delafossite PdCoO2 in R-3m, +1.5% uniaxial strain along [1-100], other dimensions held by GGA-PBEsol => near-Fermi-level density of states (DOS, window half-width ≈ 0.2 eV) 0.171 states/eV per atom, ⟨v$_{F}$⟩ 5.031 10⁵ m/s, elastic strain energy 2.301 meV atom⁻¹, longitudinal stress in uniaxial tension (+) or compression (−) 4.811 GPa
Cd2 La1 Mg1 in Fm$\bar{3}$m by HSE (remark: doubtful: it includes the strain energy of another functional's geometry) => formation energy per atom -0.38 eV atom⁻¹